* ZrGa2 on top of SiGe (100): r2SCAN with HSE06 band edges (remark: this method failed its lab check) electron barrier 0.32 eV, hole barrier 0.71 eV
* Al2O3 (100) (β-gallia type)–Fe (110) interface: r2SCAN+rVV10 spacing 2.31 Å